N<sub>2</sub> on Ru(0001) with one hcp-hollow O per four surface Ru atoms in a (2×2) arrangement, molecularly adsorbed at 0.99 per nm²; vdW-DF2; shortest bond from adsorbate N to surface Ru: 2.08 Å